Computed values

Q: What does PBE0-D3(BJ)/SMD//B3LYP-D4 give for the H3PO4-assisted aqueous-phase reaction GeH(GeH3)2-GeH3 + H2O (Ge–Ge cleavage, Ge cluster model) (3 further explicit waters, etchant at 1 mol/L, direct path with no adduct) (remark: this method missed its lab check; the change with temperature is unreliable; rough, as its top isn't a saddle; ωB97M-V's barriers for Ge and SiGe are far above those from measured etch rates)?
A: The base-10 logarithm of the per-bond Eyring rate in s⁻¹ at 80 °C and an etchant concentration of 1 mol L⁻¹ is -16.3 and the base-10 logarithm of the per-bond Eyring rate in s⁻¹ at 160 °C and an etchant concentration of 1 mol L⁻¹ is -12.6.